Calculations on Au₃CsS₂ (space group P-3m1, trigonal) with HSE06 under pressure (with r²SCAN+rVV10's cells and pressures) yield a dE_g/d ln V of the lowest direct gap (HSE06) of 4.71 eV.

Calculations on Ta6Fe7 (space group R-3m) with r²SCAN yield a ρ of 13.21 g/cm^3, an energy relative to competing phases of -9 meV/atom, an energy of cohesion of 6.28 eV per atom and a DOS(E_F) of 0.78 per eV per atom.

With r²SCAN, we obtain for TlOF (thallium(III) oxide fluoride) (space group R-3m, rhombohedral) a cell volume per atom of 13.3 A^3/atom.

Calculations on Mo₃Li₂Te₇I₆ (space group P3, trigonal) with r²SCAN+D4 yield a cell volume per atom of 37.0 A^3/atom.